Computed values

formula; space group; theory; remark; ΔHf [eV/atom]
Zn5S3Se2; Cm; PBE+D3; doubtful: it includes the strain energy of another functional's geometry; -0.80